Simulation summary

CuBe2GaTe4 (I-4) by BSE on r²SCAN -> linear dichroism of the Be K edge 3.46 Mb, depth of the Be K edge's first peak under the conduction band by the Bethe-Salpeter equation -1.3 eV
Be2Ge2AsP3 (C2) by BSE on r²SCAN -> linear dichroism of the Be K edge 1.47 Mb, depth of the Be K edge's first peak under the conduction band by the Bethe-Salpeter equation -2.5 eV